formula	system	method	remark	result
underdense amorphous InGaZnO4 of density 4.75 g/cm³	O atom (bonded to 2 In, 1 Ga and 1 Zn; 2.65 Å from the defect) at an O vacancy holding one H (charge -1; as H on metal; the missing O was bonded to 1 In, 1 Ga and 2 Zn; nearest metals Zn at 1.7 Å, Ga at 2.0 Å, Zn at 2.3 Å, In at 2.5 Å and Zn at 3.2 Å)	HSE06 on r2SCAN geometries	such values missed their lab check; a learned potential made the glass; it may ionize in a larger cell; metals trap two of the electrons, and in HSE06 such forms are almost never as stable as charge +1	quadrupole coupling C_Q of ¹⁷O 2.69 MHz
In-Ga-Zn oxide (amorphous, 3:1:2 metal atomic ratio)	O atom (bonded to 2 In, 1 Ga and 1 Zn; 2.97 Å from the defect) at an O vacancy holding one H (charge +1; as H on metal; the missing O was bonded to 2 In and 2 Zn; nearest metals Zn at 1.9 Å, In at 2.1 Å, In at 2.9 Å, Zn at 3.1 Å and Ga at 3.1 Å)	LAK on r2SCAN geometries	such values missed their lab check; a learned potential made the glass	quadrupole coupling C_Q of ¹⁷O 1.41 MHz
SiGe (F-43m) with Ga on 6.25% of the Si sites (1.5×10²¹ cm⁻³)	ordered alloy, periodic array of neutral dopants, at the undoped r2SCAN lattice, no spin-orbit coupling	r2SCAN	not checked against measurements	computed band gap of the undoped host 0.774 eV
MoCl4 on the (111) surface of molybdenum	-	detailed balance with unit sticking on r2SCAN+rVV10//rev-vdW-DF2	the same calculation in rev-vdW-DF2 missed its lab check on binding energies; some starts fell apart, so it may be short-lived	log10 of the desorption rate constant in s⁻¹ (200 °C) -43.1; log10 of the desorption rate constant in s⁻¹ (300 °C) -32.5; log10 of the desorption rate constant in s⁻¹ (400 °C) -25.1